Calculated properties

r²SCAN gives YGa6 [P4/nbm] a magnetic moment per atom of 0.00 Bohr magnetons per atom.
r²SCAN predicts that TiWBi [P4/nmm] (remark: the magnetic order is undecided) has a magnetic moment per atom of 0.11 Bohr magnetons per atom.
r²SCAN predicts that K4Pd3Se2 [P-3m1] has a magnetic moment per atom of 0.00 Bohr magnetons per atom.
r2SCAN+U predicts that NiSnSi2O6 [C2/c] has a magnetic moment per atom of 0.00 Bohr magnetons per atom.
r²SCAN gives BaSrGeO4 [Pnma] a magnetic moment per atom of 0.00 Bohr magnetons per atom.
r²SCAN predicts that CaOs2Ge2 [I4/mmm] has a magnetic moment per atom of 0.00 Bohr magnetons per atom.
r²SCAN predicts that Cd2ZnBeTe4 [I-4] has a magnetic moment per atom of 0.00 Bohr magnetons per atom.
GGA-PBEsol gives ZrGeSi [Cmcm] a magnetic moment per atom of 0.00 Bohr magnetons per atom.